First-principles data

Within r²SCAN, a (110) slab of Bi2MnFeO6 (P1) (remark: may be polar) is found to have an E_surf of 0.61 J/m2.
Within PBEsol, a (01-12) slab of Ir2Cu3 (R-3m) is found to have an E_surf of 2.23 J/m2.
A (10-10) slab of ordered Ta0.75Nb0.25N (P-6m2) was studied in r²SCAN, where its E_surf equals 2.92 J/m2.
A (01-11) slab of Li5Al4 (P-3m1) was studied in r²SCAN, where its E_surf equals 0.86 J/m2.
Within r2SCAN+rVV10, a (130) slab of ordered Mg0.2Zn0.8S (I-4) is found to have an E_surf of 0.83 J/m2.
Within r²SCAN, a (01-12) slab of Pt2In2As (P3m1) (remark: perhaps lowered by a distortion) is found to have an E_surf of 0.54 J/m2.
Within PBEsol, a (211) slab of Li2PtSi (P4/mmm) is found to have an E_surf of 0.35 J/m2.
A (111) slab of ScIrS3 (Pnma) was studied in r²SCAN, where its E_surf equals 0.83 J/m2.
The (001) surface of Rb2HgZn2GeTe6 (C2/c) was studied in r2SCAN+rVV10, where its E_surf equals 0.23 J/m2.
Within r²SCAN, a (010) slab of Te2Se (C2) (remark: may be polar) is found to have an E_surf of 0.15 J/m2.
A (103) slab of BaPt2S3 (P4_12_12) was studied in r²SCAN, where its E_surf equals 0.85 J/m2.
Within r2SCAN+rVV10, a (11-23) slab of KAgTe (P6_3/mmc) is found to have an E_surf of 0.48 J/m2.
A (102) slab of LuBi3O6 (Pc) was studied in r²SCAN, where its E_surf equals 0.55 J/m2.
Within r²SCAN, a (010) slab of Ir2AlSb3Te2 (Pc) is found to have an E_surf of 1.52 J/m2.
A (221) slab of Rb2TeS2 (Cmc2_1) was studied in r2SCAN+rVV10, where its E_surf equals 0.34 J/m2.
A (0001) slab of Mg4Cu20CdZn15 (R-3m) was studied in r²SCAN, where its E_surf equals 1.41 J/m2.